Task: estimate the GGA-PBEsol result for a W–vacancy defect pair (W_i–V_Co) in cobalt disilicide (Fm-3m) (in a hole beside the vacant site) (remark: not checked against measurements).
Answer: formation energy relative to that of off-center W on Co's site -0.41 eV, formation energy relative to the most stable W site in the extreme Co-rich limit, where a native defect has zero formation energy 1.25 eV, formation energy relative to the most stable W site in the extreme Si-rich limit, where a native defect has zero formation energy 0.39 eV and defect formation energy relative to the lowest-energy W site, with chemical potentials halfway between their extremes 0.82 eV